Simulation summary

Crystal, Symmetry, Functional, Elastic constant C11 [GPa], Elastic constant C12 [GPa], Elastic constant C13 [GPa], Elastic constant C33 [GPa], Elastic constant C44 [GPa]
Fe2AsBr, "P-6m2, hexagonal", SevenNet-l3i5 (machine-learned potential), -10.86, 83.21, 31.06, 124.1, -21.49